First-principles data

## WCu5 [P6322], (10-10) face, film 11.6 angstroms in thickness
EAM (force field) results
E_surf: 2.05 J/m²

## LiSiNO [Pca21], (100) face, film 13.0 angstroms in thickness
rev-vdW-DF2 results
remark: doubtful: it includes the strain energy of another functional's geometry
E_surf: 1.80 J/m²

## ZrAgZnC2 [I-4m2], (100) face, film 4.1 angstroms in thickness
revPBE results
remark: doubtful: it includes the strain energy of another functional's geometry
E_surf: 0.87 J/m²

## TiVSi2 [Immm], (100) surface, 3.4 Å film
PET-OMat-S (machine-learned potential) results
E_surf: 1.77 J/m²

## ordered NiGe0.5Si0.5 [P21/m], (010) face, film 3.4 angstroms in thickness
DFT (PBE) results
E_surf: 1.37 J/m²

## ordered Mg0.5Zn0.5O [Ama2], (100) face, film 8.2 angstroms in thickness
rigid-ion Morse (force field) results
E_surf: 1.34 J/m²

## K5Cl3Br2 [C2/m], (100) surface, 6.6 Å film
PET-MAD-S 1.6 (machine-learned potential) results
E_surf: 0.45 J/m²

## Al, (110) face, film 5.7 angstroms in thickness
PBE+D3(BJ) results
E_surf: 1.31 J/m²
lab value: Al (Fm-3m): mean surface energy = 0.98 J/m²